First-principles data

When a defect pair of a substitutional Be impurity and a H interstitial defect in diamond (carbon) (spin-polarized, total moment 1 μB at charge state 0 and 0 μB at charge state -1) is calculated with DD-r²SCAN (remark: from an extrapolated curve; such barriers missed their lab check, and real ones can be far lower), the classical activation energy for hole capture at charge -1, from the CC diagram is 0.59 eV.